Computed values

With DFT (LDA), we obtain for InBAs₂ (R3m) (remark: without LO-TO splitting) a highest-frequency Γ mode without LO–TO splitting of 630 cm⁻¹.